Simulation summary

Q: What does RS-DDH give for orthorhombic ordered Sn0.5GeSi1.5N4 [Imm2, #44]?
A: The computed largest energy gap near the Fermi level is 3.683 eV and the computed occupied-unoccupied gap is 3.683 eV.